Simulation summary

formula, symmetry, system, method, remark, result
CH3C(CH2)OH adsorbed on Al/Rh-terminated RhAl(110), -, -, rev-vdW-DF2, this method missed its lab check on binding energies, Gibbs adsorption energy within the harmonic approximation at 200 °C and 10 Pa 0.24 eV; Gibbs adsorption energy within the harmonic approximation at 300 °C and 10 Pa 0.52 eV; Gibbs adsorption energy within the harmonic approximation at 400 °C and 10 Pa 0.79 eV
breakdown of Ru(PF₃)₂ already adsorbed on ruthenium (0001) into Ru(PF₃)* and PF₃*, -, -, optB88-vdW//rev-vdW-DF2, the same calculation in rev-vdW-DF2 missed its lab check; an earlier saddle may be higher, forward activation barrier from the adsorbed reactant 0.35 eV
hexagonal La2O3, P-3m1, interstitial Na, r2SCAN, -, Bader charge of the Na atom in charge state +1 0.84 e
amorphous InGaZnO4, -, "O atom (bonded to 1 In, 1 Ga and 1 Zn; 2.76 Å from the defect) at an O vacancy holding two H (charge 0; as two H on metals; the missing O was bonded to 2 In and 1 Ga; nearest metals In at 2.0 Å, Ga at 2.0 Å, In at 2.9 Å, Ga at 3.6 Å and Ga at 3.9 Å)", r2SCAN, such values missed their lab check; a learned potential made the glass; includes a lasting rearrangement of the glass, ¹⁷O C_Q 5.00 MHz; quadrupole asymmetry parameter η 0.67
Mo(110)-(2×1) with 0.5 ML of O in threefold hollow sites, -, "C atom (in CH3AlCl; bonded to 3 H and Al) of reacted AlMe2Cl (split into CH3AlCl (on Mo and O) and CH3 (on Mo)), adsorbate coverage of 0.89 per nm²", r2SCAN ΔSCF on r2SCAN+rVV10 geometries, not checked against measurements; other products may be lower; the hole is probably overscreened in this small cell, "C 1s binding energy shift relative to C bonded to 3 H and Al in gas-phase AlMe2Cl, with the work function of the adsorbate-free surface added -0.78 eV; final-state (screening) part of the C 1s shift (relative to C bonded to 3 H and Al in gaseous AlMe2Cl, after adding the adsorbate-free surface's work function) -1.43 eV"
LaPdHg, P6̄2m, r2SCAN-optimized geometry, r2SCAN, -, "ρ₀λ product along a (constant mean free path approximation) 22.7 ×10⁻¹⁶ Ω m²; ρ₀λ product along c (constant mean free path approximation) 11.9 ×10⁻¹⁶ Ω m²; product of bulk resistivity and electron mean free path ρ0λ (constant λ, conductivity averaged over directions) 17.4 ×10⁻¹⁶ Ω m²"
the gas-phase dissociative ionization e⁻ + ZnEt(NH2) → ZnEt + NH2⁺ + 2 e⁻, -, -, r2SCAN-D4//ωB97X-D3(BJ), not checked against measurements, thermodynamic threshold (T = 0 K) 14.46 eV
hydroxylated monoclinic ZrO₂(1̄11) with 4.5 bridging OH nm⁻², -, "MoCl5 adsorbed on a full inhibitor layer of (dimethylamino)trimethylsilane (bound by SiMe3(NMe2) + H* → SiC3H9* + C2H7N; 3.0 per nm²), less one molecule per cell,, A = 1.33 nm², P = 10 Pa", transition-state theory on r2SCAN+rVV10, not checked against measurements; with estimated vibrations, "base-10 logarithm of the equilibrium fractional coverage of the intact adsorbate at 400 °C, without reactions -0.3"
aqueous cleavage of the Si-O bond of Si(CH2SiH3)(OH)2-OSiH3 (a cluster model of a low-k film or a silane's monolayer) by HF, -, "microsolvated by 3 extra waters, 1 mol/L etchant, associative route", PBE0-D3(BJ)/SMD//B3LYP-D4, "this method missed its lab check; in ωB97M-V/SMD it lies below a neighboring minimum, so is no barrier from that side", "relative free energy of the second transition structure (H transfer) at 25 °C, with the sum of the isolated reactants set to zero 52.2 kJ mol⁻¹; free energy of the third transition state (Si-O bond breaking) with respect to the isolated reactants at 25 °C 48.5 kJ mol⁻¹"
gaseous C2F5CN⁺, -, "doublet, much stretched, cation of: pentafluoropropionitrile", ωB97X-D3(BJ), DFT may falsely share the charge between the ion's pieces, Hirshfeld charge q(F) per atom 0.06 e; minimum Hirshfeld charge on a single C atom 0.09 e; maximum Hirshfeld atomic charge q_max(C) 0.36 e; Hirshfeld partial charge on nitrogen -0.02 e; lowest Hirshfeld spin population among the fluorine atoms 0.07; highest Hirshfeld-partitioned spin population at a single F center 0.09
exchange equilibrium [Hf(OH)₆]^2- + H₃PO₄ <=> [Hf(HPO₄)(OH)₄(H₂O)]^2- + H₂O in aqueous medium, -, "ligand, in any protonation state: phosphate", PBE0-D3(BJ)/SMD//B3LYP-D4 with no outer waters, "not checked against measurements, and ωB97M-V/SMD's mean absolute error on binding constants is 8.1 log units", base-10 logarithm of the equilibrium constant at 25 °C 23.4
wurtzite AlN with Ti on 8.33% of the cation sites and C on 8.33% of the anion sites, -, "zero stress, one Al₄₄Ti₄C₄N₄₄ special quasirandom structure (SQS)", HSE06, the same calculation in r2SCAN+rVV10 missed its lab check, squared thickness-mode coupling factor k_t² 9.2 %
adsorbed CHCC on the Si-terminated (011) facet of PtSi (axes chosen so that b < a < c), -, -, rev-vdW-DF2, -, net atoms-in-molecules (AIM) charge of the adsorbate -1.59 e; adsorption-induced work function change at a coverage of one adsorbate per 1.58 nm² 0.07 eV; top harmonic vibrational frequency of the adsorbed species 3105 cm⁻¹
gas-phase dissociation Ta(NtBu)(NEt2)3 → Ta(NtBu)(NEt2)2 + NEt2, -, -, r2SCAN-D4//ωB97X-D3(BJ), not checked against measurements, bond dissociation energy at 0 K 3.71 eV
amorphous In-Ga-Zn-O (In:Ga:Zn = 1:3:6), -, "O atom (bonded to 3 Ga; 3.34 Å from the defect) at interstitial H (charge +1; as a hydroxyl; nearest metals Zn at 2.4 Å, Ga at 2.4 Å, Ga at 2.5 Å, Ga at 2.5 Å and Zn at 2.6 Å)", r2SCAN, such values missed their lab check; a learned potential made the glass; includes a lasting rearrangement of the glass, ¹⁷O C_Q 6.04 MHz; quadrupole asymmetry parameter η 0.53
near-interfacial H_i defect in an a-ZrO₂/a-Al₂O₃ stack, -, "d = 2.2 Å from interface 1 into a-Al₂O₃, bonding: 1 O (q = +1), 1 Al (q = -1)", TASK, one site in one model; shallow levels aren't counted, most stable defect charge state with the Fermi energy at the amorphous ZrO₂ valence-band edge 1 e; defect charge state with the Fermi level at the conduction band edge of amorphous ZrO₂ -1 e